DFT results

Calculations on rhombohedral CdGaAsTe (R3m) with MACE-MPA-0 (machine-learned potential) (remark: without LO-TO splitting) yield a top optical phonon of 197 cm⁻¹.
With PET-OMAD-S (machine-learned potential), we obtain for tetragonal Ir3CuAl4 (P4/mmm) (remark: without LO-TO splitting) a top optical phonon of 404 cm⁻¹.
Calculations on orthorhombic PtNi5 (Cmmm) with EAM (force field) (remark: without LO-TO splitting) yield a top optical phonon of 303 cm⁻¹.
With r2SCAN, we obtain for SrAu2Si2 (I4/mmm) (remark: doubtful; without LO-TO splitting) a top optical phonon of 375 cm⁻¹.
With SOGGA, we obtain for tetragonal Be2SSe (P-4m2) (remark: without LO-TO splitting) a top optical phonon of 637 cm⁻¹.
With PBEsol, we obtain for tetragonal ZrVAl2 (I4/mmm) (remark: without LO-TO splitting) a top optical phonon of 320 cm⁻¹.
With PET-OMAD-S (machine-learned potential), we obtain for monoclinic SrGeNb2O8 (C2/m) (-2% biaxial strain in the (001) plane) (remark: without LO-TO splitting) a top optical phonon of 896 cm⁻¹.
With HSE06, we obtain for LiFeF6 (R-3) (remark: without LO-TO splitting) a top optical phonon of 685 cm⁻¹.
With r²SCAN+D3(BJ)-ATM, we obtain for orthorhombic KTiF5 (Immm) (remark: without LO-TO splitting) a top optical phonon of 651 cm⁻¹.
Calculations on tetragonal AgAuSn2 (P4/mmm) (on the lattice of AgInSn2) with PBEsol (remark: without LO-TO splitting) yield a top optical phonon of 77 cm⁻¹.
With rVV10, we obtain for Ge2TeSe4S2 (C2) (-2% uniaxial strain along [010]) (remark: without LO-TO splitting) a top optical phonon of 291 cm⁻¹.
Calculations on cubic HfNiCuIn (F-43m) (-2% biaxial strain in the (001) plane) with r2SCAN (remark: without LO-TO splitting) yield a top optical phonon of 190 cm⁻¹.
With r2SCAN, we obtain for tetragonal MgSnSb2 (I-42d) (remark: without LO-TO splitting) a top optical phonon of 256 cm⁻¹.
Calculations on orthorhombic PbSnSeS (Pmm2) (+3% biaxial strain in the (100) plane) with BEEF-vdW (remark: without LO-TO splitting) yield a top optical phonon of 206 cm⁻¹.
Calculations on cubic MgHfRhGa (F-43m) with PBEsol (remark: without LO-TO splitting) yield a top optical phonon of 277 cm⁻¹.
Calculations on Ge4SSeTe2 (R3m) (-1.5% biaxial strain in the (0001) plane, other dimensions held) with PBEsol (remark: without LO-TO splitting) yield a top optical phonon of 231 cm⁻¹.
With HSE06, we obtain for tetragonal Au2AgIn (P4/mmm) (remark: without LO-TO splitting) a top optical phonon of 140 cm⁻¹.
With PBEsol, we obtain for B4Al2N3P3 (C222) (remark: without LO-TO splitting) a top optical phonon of 870 cm⁻¹.
Calculations on tetragonal Sc2PdAu3 (P4mm) with r2SCAN (remark: without LO-TO splitting) yield a top optical phonon of 240 cm⁻¹.
Calculations on orthorhombic Nb4CN (Cmmm) (on the lattice of Hf4CN) with r2SCAN (remark: without LO-TO splitting) yield a top optical phonon of 529 cm⁻¹.
Calculations on NiRu (Pm-3m) (on the lattice of NiMn) with HISS (remark: doubtful; without LO-TO splitting) yield a top optical phonon of 278 cm⁻¹.
Calculations on orthorhombic HfZrNiSi3 (Amm2) (on the lattice of HfTiNiSi3) with PBEsol (remark: without LO-TO splitting) yield a top optical phonon of 413 cm⁻¹.
With PBEsol, we obtain for cubic HfPdAgAl (F-43m) (remark: without LO-TO splitting) a top optical phonon of 229 cm⁻¹.
Calculations on tetragonal calcium tungsten oxide (+1.5% uniaxial strain along [001]) with SevenNet-l3i5 (machine-learned potential) (remark: without LO-TO splitting) yield a top optical phonon of 852 cm⁻¹. As measured, unstrained CaWO4 (scheelite, I41/a) has a highest zone-centre phonon of 912 cm⁻¹ (single crystal, Raman, Ag mode).